DFT (PBE) predicts that CsPt2Se3 (R-3m) (+1% biaxial strain in the (0001) plane) has a cell parameter a of 7.624 Å, a c lattice constant of 21.62 Å, a ρ_calc of 6.956 g/cm3, an average nearest-neighbour interatomic distance of 2.680 Å, a shortest center-to-vertex distance in the Pt coordination polyhedron of 2.479 Å and a distance from Pt to its farthest first-shell neighbor of 2.562 Å.
DFT (PBE) predicts that NbTa2TiC4 (No. 10) (-1.6% uniaxial deformation along [010]) has a cell parameter a of 5.462 Å, a unit-cell edge length b of 3.095 Å, a c lattice constant of 5.468 Å, a ρ_calc of 10.48 g/cm3, an average nearest-neighbour interatomic distance of 2.207 Å and a shortest center-to-vertex distance in the C coordination polyhedron of 2.198 Å.
PBE+U predicts that CrDyTeO6 (No. 163) has a cell parameter a of 5.187 Å and a c lattice constant of 9.804 Å.
DFT (PBE) predicts that ZnSiO3 (No. 155) has a cell parameter a of 4.970 Å, a c lattice constant of 12.90 Å, a ρ_calc of 5.109 g/cm3, an average nearest-neighbour interatomic distance of 1.853 Å, a shortest center-to-vertex distance in the Si coordination polyhedron of 1.803 Å and a distance from Si to its farthest first-shell neighbor of 1.862 Å. When ZnSiO3 (amorphous) is measured, the density is 3.86 g/cm³ (glass).